1L AlInTe3 (α-In2Se3 prototype, bottom→top Te-Al-Te-In-Te), relaxed from a polar start, fourfold metal below and sixfold above by r²SCAN+rVV10 (remark: not checked against measurements; another form is lower than the polar one) → thickness between its outer atomic planes 7.06 Å, height of the middle anion above the metals' mean 0.339 Å, out-of-plane 2D polarization (positive upward) -9.9 pC/m, electrostatic potential step (vacuum above minus below) -1.118 V